Computed values

Q: What does r2SCAN give for an O atom (bonded to 2 In, 1 Ga and 1 Zn; to 2 In and 1 Ga without the defect; 3.98 Å from the defect) at an O vacancy (charge +2; the missing O was bonded to 1 In, 1 Ga and 2 Zn; nearest metals Zn at 2.1 Å, Zn at 2.2 Å, Ga at 2.2 Å, In at 2.3 Å and Ga at 2.9 Å) in amorphous InGaZnO4 generated with a cooling rate of 3 K/ps (remark: such values missed their lab check; a learned potential made the glass)?
A: The ¹⁷O quadrupolar coupling constant C_Q is 4.64 MHz and the electric field gradient asymmetry parameter is 0.20.